Q: What does LAK on r2SCAN geometries give for a Ga atom (bonded to 5 O; to 4 O without the defect; 3.30 Å from the defect) at an O vacancy holding one H (charge -1; as H on metal; the missing O was bonded to 3 Ga; nearest metals Ga at 1.8 Å, Ga at 1.9 Å, Ga at 2.2 Å, Ga at 3.3 Å and Ga at 3.9 Å) in indium gallium oxide (amorphous, 1 In per 5 Ga) (remark: such values missed their lab check; a learned potential made the glass; metals trap two of the electrons, and in HSE06 such forms are almost never as stable as charge +1)?
A: The quadrupole coupling C_Q of ⁷¹Ga is -27.4 MHz.

Task: estimate the r2SCAN result for a Ga atom (neighbours O at 1.81, 1.86 and 1.97 Å; H at 1.56 Å; nearest metal Zn at 2.87 Å; 1.56 Å from the defect) at an O vacancy holding two H (charge 0; as two H on metals; the missing O was bonded to 2 Ga and 1 Zn; nearest metals Ga at 1.9 Å, Zn at 1.9 Å, Ga at 2.2 Å, Ga at 2.8 Å and In at 3.6 Å) in amorphous In-Ga-Zn oxide (In:Ga:Zn = 2:1:1) (remark: such values missed their lab check; a learned potential made the glass; includes a lasting rearrangement of the glass).
Answer: quadrupole coupling C_Q of ⁷¹Ga 32.1 MHz and field-gradient asymmetry η 0.72

Task: estimate the LAK on r2SCAN geometries result for a Ga atom (bonded to 4 O; 3.00 Å from the defect) at interstitial H (charge +1; as a hydroxyl; nearest metals Ga at 2.4 Å, In at 2.7 Å, In at 2.7 Å, Ga at 3.0 Å and Zn at 3.3 Å) in amorphous indium gallium zinc oxide with an atomic ratio of In:Ga:Zn = 1:3:2 (remark: such values missed their lab check; a learned potential made the glass).
Answer: quadrupole coupling C_Q of ⁷¹Ga -7.3 MHz

Task: estimate the HSE06 on r2SCAN geometries result for a Ga atom (bonded to 4 O; 3.72 Å from the defect) at an O vacancy (charge 0; the missing O was bonded to 3 In; nearest metals In at 1.8 Å, In at 2.0 Å, In at 2.0 Å, Ga at 3.2 Å and In at 3.6 Å) in indium gallium oxide (amorphous, 1 In per 1 Ga) (remark: such values missed their lab check; a learned potential made the glass).
Answer: quadrupole coupling C_Q of ⁷¹Ga 19.3 MHz

Task: estimate the LAK on r2SCAN geometries result for a Ga atom (bonded to 5 O; 3.62 Å from the defect) at interstitial H (charge -1; as a hydroxyl; nearest metals In at 2.6 Å, In at 2.6 Å, Zn at 2.7 Å, In at 2.8 Å and In at 2.8 Å) in amorphous indium gallium zinc oxide with an atomic ratio of In:Ga:Zn = 4:1:1 (remark: such values missed their lab check; a learned potential made the glass; metals trap two of the electrons, and in HSE06 such forms are almost never as stable as charge +1).
Answer: quadrupole coupling C_Q of ⁷¹Ga -13.8 MHz

Task: estimate the r2SCAN result for a Ga atom (bonded to 4 O; 3.13 Å from the defect) at interstitial H (charge -1; as H on metal; nearest metals Zn at 1.7 Å, In at 1.9 Å, Zn at 2.3 Å, Zn at 2.9 Å and Ga at 3.1 Å) in amorphous indium gallium zinc oxide with an atomic ratio of In:Ga:Zn = 1:1:2 (remark: such values missed their lab check; a learned potential made the glass; usually not the lowest form at this charge; includes a lasting rearrangement of the glass).
Answer: quadrupole coupling C_Q of ⁷¹Ga 16.3 MHz and field-gradient asymmetry η 0.28

Task: estimate the HSE06 on r2SCAN geometries result for a Ga atom (neighbours O at 1.83, 1.84 and 1.86 Å; H at 1.59 Å; nearest metal Zn at 2.91 Å; 1.59 Å from the defect) at an O vacancy holding one H (charge -1; as H on metal; the missing O was bonded to 1 In, 1 Ga and 1 Zn; nearest metals Ga at 1.8 Å, Zn at 2.1 Å, In at 2.6 Å, Zn at 2.7 Å and Zn at 3.3 Å) in amorphous InGaZnO$_4$ (remark: such values missed their lab check; a learned potential made the glass; it may ionize in a larger cell; metals trap two of the electrons, and in HSE06 such forms are almost never as stable as charge +1; includes a lasting rearrangement of the glass).
Answer: quadrupole coupling C_Q of ⁷¹Ga -12.6 MHz and field-gradient asymmetry η 0.73

Q: What does LAK on r2SCAN geometries give for a Ga atom (bonded to 4 O at 1.83 to 1.85 Å) in amorphous Ga$_2$O$_3$ (defect-free, quenched sample 2) (remark: such values missed their lab check; a learned potential made the glass)?
A: The quadrupole coupling C_Q of ⁷¹Ga is 12.9 MHz.

Task: estimate the r2SCAN with semicore states result for a Ga atom (bonded to 4 O at 1.85 to 1.86 Å) in amorphous indium gallium zinc oxide with an atomic ratio of In:Ga:Zn = 2:1:3 (defect-free, quenched sample 1) (remark: such values missed their lab check; a learned potential made the glass).
Answer: quadrupole coupling C_Q of ⁷¹Ga -6.4 MHz

Q: What does r2SCAN give for a Ga atom (bonded to 4 O; 3.89 Å from the defect) (the lower in coupling of 2 such) at an O vacancy holding two H (charge 0; as two H on metals; the missing O was bonded to 4 In; nearest metals In at 1.9 Å, In at 2.2 Å, In at 2.4 Å, In at 2.4 Å and Ga at 3.4 Å) in amorphous indium gallium zinc oxide with an atomic ratio of In:Ga:Zn = 3:1:2 (remark: such values missed their lab check; a learned potential made the glass)?
A: The quadrupole coupling C_Q of ⁷¹Ga is -12.7 MHz and the field-gradient asymmetry η is 0.69.

Task: estimate the LAK on r2SCAN geometries result for a Ga atom (bonded to 4 O; to 5 O without the defect; 3.78 Å from the defect) at an O vacancy holding two H (charge 0; as two H on metals; the missing O was bonded to 2 Ga and 1 Zn; nearest metals Ga at 1.8 Å, Zn at 2.0 Å, Zn at 2.5 Å, Zn at 2.6 Å and Zn at 3.5 Å) in gallium zinc oxide (amorphous, 1 Ga per 2 Zn) (remark: such values missed their lab check; a learned potential made the glass; includes a lasting rearrangement of the glass).
Answer: quadrupole coupling C_Q of ⁷¹Ga 13.2 MHz

Task: estimate the LAK on r2SCAN geometries result for a Ga atom (bonded to 4 O; 2.46 Å from the defect) at an O vacancy holding two H (charge +2; as one H on metal and a hydroxyl; the missing O was bonded to 3 Ga; nearest metals Ga at 1.6 Å, Ga at 2.0 Å, Ga at 2.7 Å, Ga at 3.4 Å and Ga at 3.4 Å) in amorphous Ga-Zn oxide (Ga:Zn = 2:1) (remark: such values missed their lab check; a learned potential made the glass; includes a lasting rearrangement of the glass).
Answer: quadrupole coupling C_Q of ⁷¹Ga 20.7 MHz

Q: What does r2SCAN with semicore states give for a Ga atom (bonded to 4 O at 1.83 to 1.89 Å) (the higher in coupling of 2 such) in amorphous indium gallium zinc oxide with an atomic ratio of In:Ga:Zn = 1:2:1 (defect-free, quenched sample 4) (remark: such values missed their lab check; a learned potential made the glass)?
A: The quadrupole coupling C_Q of ⁷¹Ga is 27.1 MHz.

Q: What does HSE06 on r2SCAN geometries give for a Ga atom (bonded to 5 O; 3.03 Å from the defect) at interstitial H (charge +1; as a hydroxyl; nearest metals In at 2.4 Å, Ga at 2.5 Å, Ga at 2.6 Å, Ga at 2.8 Å and Ga at 3.0 Å) in amorphous indium gallium zinc oxide with an atomic ratio of In:Ga:Zn = 1:4:1 (remark: such values missed their lab check; a learned potential made the glass)?
A: The quadrupole coupling C_Q of ⁷¹Ga is -10.7 MHz.

Q: What does r2SCAN give for a Ga atom (neighbours O at 1.82, 1.84 and 1.94 Å; H at 1.56 Å; nearest metal In at 3.05 Å; 1.56 Å from the defect) at interstitial H (charge -1; as H on metal; nearest metals Ga at 1.6 Å, Ga at 2.1 Å, Ga at 3.1 Å, In at 3.2 Å and In at 3.2 Å) in amorphous indium gallium zinc oxide with an atomic ratio of In:Ga:Zn = 3:1:1 (remark: such values missed their lab check; a learned potential made the glass; usually not the lowest form at this charge)?
A: The quadrupole coupling C_Q of ⁷¹Ga is 24.3 MHz and the field-gradient asymmetry η is 0.57.

Q: What does LAK on r2SCAN geometries give for a Ga atom (bonded to 4 O; 3.30 Å from the defect) at an O vacancy holding one H (charge +1; as H on metal; the missing O was bonded to 4 Ga; nearest metals Ga at 1.8 Å, Ga at 2.0 Å, Ga at 2.2 Å, Ga at 2.2 Å and Ga at 3.3 Å) in indium gallium oxide (amorphous, 1 In per 2 Ga) (remark: such values missed their lab check; a learned potential made the glass)?
A: The quadrupole coupling C_Q of ⁷¹Ga is -20.1 MHz.

Q: What does LAK on r2SCAN geometries give for a Ga atom (bonded to 4 O; to 5 O without the defect; 2.37 Å from the defect) at an O vacancy holding one H (charge +1; as H on metal; the missing O was bonded to 2 In, 1 Ga and 1 Zn; nearest metals In at 2.1 Å, Zn at 2.2 Å, In at 2.2 Å, Ga at 2.4 Å and In at 3.6 Å) in amorphous indium gallium zinc oxide with an atomic ratio of In:Ga:Zn = 10:1:1 (remark: such values missed their lab check; a learned potential made the glass)?
A: The quadrupole coupling C_Q of ⁷¹Ga is 18.2 MHz.

Q: What does LAK on r2SCAN geometries give for a Ga atom (bonded to 4 O at 1.83 to 1.86 Å) (the 2nd highest in coupling of 3 such) in amorphous indium gallium zinc oxide with an atomic ratio of In:Ga:Zn = 2:2:1 (defect-free, quenched sample 8) (remark: such values missed their lab check; a learned potential made the glass)?
A: The quadrupole coupling C_Q of ⁷¹Ga is 6.3 MHz.

Q: What does LAK on r2SCAN geometries give for a Ga atom (bonded to 4 O at 1.78 to 1.90 Å) in gallium zinc oxide (amorphous, 1 Ga per 1 Zn) (defect-free, quenched sample 1) (remark: such values missed their lab check; a learned potential made the glass)?
A: The quadrupole coupling C_Q of ⁷¹Ga is -22.7 MHz.

Q: What does r2SCAN give for a Ga atom (bonded to 4 O; to 5 O without the defect; 2.49 Å from the defect) at an O vacancy (charge 0; the missing O was bonded to 1 In and 2 Ga; nearest metals In at 1.4 Å, Ga at 2.0 Å, Ga at 2.5 Å, Zn at 3.5 Å and Ga at 3.5 Å) in amorphous indium gallium zinc oxide with an atomic ratio of In:Ga:Zn = 2:3:1 (remark: such values missed their lab check; a learned potential made the glass)?
A: The quadrupole coupling C_Q of ⁷¹Ga is -12.5 MHz and the field-gradient asymmetry η is 0.86.

Q: What does r2SCAN give for a Ga atom (bonded to 4 O; 2.39 Å from the defect) at an O vacancy (charge +2; the missing O was bonded to 3 Ga and 1 Zn; nearest metals Ga at 1.9 Å, Zn at 2.4 Å, Ga at 2.4 Å, Ga at 2.5 Å and Ga at 3.2 Å) in gallium zinc oxide (amorphous, 5 Ga per 1 Zn) (remark: such values missed their lab check; a learned potential made the glass)?
A: The quadrupole coupling C_Q of ⁷¹Ga is -13.4 MHz and the field-gradient asymmetry η is 0.51.

Task: estimate the LAK on r2SCAN geometries result for a Ga atom (bonded to 4 O; 3.70 Å from the defect) at an O vacancy (charge +2; the missing O was bonded to 3 In and 1 Ga; nearest metals In at 2.1 Å, In at 2.5 Å, In at 2.5 Å, Ga at 2.8 Å and Ga at 3.7 Å) in amorphous In-Ga-Zn oxide (In:Ga:Zn = 3:2:1) (remark: such values missed their lab check; a learned potential made the glass).
Answer: quadrupole coupling C_Q of ⁷¹Ga -19.5 MHz

Q: What does r2SCAN give for a Ga atom (bonded to 4 O; 2.82 Å from the defect) at interstitial H (charge -1; as a hydroxyl; nearest metals Zn at 2.4 Å, Zn at 2.4 Å, Ga at 2.5 Å, Zn at 2.6 Å and Ga at 2.8 Å) in amorphous indium gallium zinc oxide with an atomic ratio of In:Ga:Zn = 4:2:3 (remark: such values missed their lab check; a learned potential made the glass; it may ionize in a larger cell; metals trap two of the electrons, and in HSE06 such forms are almost never as stable as charge +1)?
A: The quadrupole coupling C_Q of ⁷¹Ga is -17.7 MHz and the field-gradient asymmetry η is 0.53.